When the reaction Ru(Me-amd)2(CO)2* → Ru(CH3NC(CH3)NCH2)(Me-amd)(CO)2* + H* on Ru(10-15) precovered with 11.8 H per nm² (1.69 nm² cell, Me-amd: N,N'-dimethylacetamidinate) is calculated with rev-vdW-DF2 (remark: this method missed its lab check on clean surfaces' barriers; it binds differently on the clean surface), the difference in gas-referenced transition-state energy between the covered and clean surfaces (covered − clean) is 1.62 eV.